Calculated properties

[r2SCAN] InP [F-43m, No. 216], under uniaxial strain perpendicular to (111), in-plane lattice parameters fixed: in-plane normal stress along [1-10] at maximum stress (tension positive) = 2.53 GPa, in-plane normal stress component orthogonal to [1-10] at the stress maximum (positive if tensile) = 2.53 GPa, smallest indium–phosphorus separation at maximum stress between atoms that were neighbours at zero strain = 2.61 Å, longest In-P distance at maximum stress among pairs that are neighbours in the undeformed lattice = 2.92 Å
[r2SCAN] C [Fd-3m], in biaxial tension in (111), equal strains in the plane, free along its normal: in-plane normal stress along [1-10] at maximum stress (tension positive) = 98.4 GPa, in-plane normal stress component orthogonal to [1-10] at the stress maximum (positive if tensile) = 98.4 GPa, min. C-C distance at max. stress (neighbors defined at zero strain) = 1.5 Å, largest separation of initially neighboring carbon atoms at the highest stress reached = 1.82 Å